formula & space group & case & functional & ¹⁴N isotropic hyperfine coupling constant [MHz] & nitrogen-14 anisotropic hyperfine parameter (A∥ − a)/2 [MHz] & ¹⁴N NQCC [MHz] & ∫(ρ↑ − ρ↓) dV over the atom's Voronoi cell [electrons] \\
\hline
disilicon dinitride oxide & Cmc2$_{1}$ & V$_{\mathrm{O}}$ defect, charge -1, spin 1/2, about C1 symmetry, nucleus: N with 3 Si at 1.71 to 1.83 Å, 3.52 Å from the atom with the most spin & PBEsol on HSE06 geometries & 31.1 & 1.25 & -2.11 & 0.043 \\